Simulation summary

DFT-PBE predicts that a neutral missing O atom (VO) (3-fold site) in SrBe3O4 (P-62c, hexagonal) (supercell size: 48 atoms, reference: pure elements) has a formation enthalpy of 6.93 eV. DFT-r2SCAN gives a neutral missing C atom (VC) in perovskite Ti3AlC (supercell size: 40 atoms, reference: pure elements) a formation enthalpy of 2.48 eV.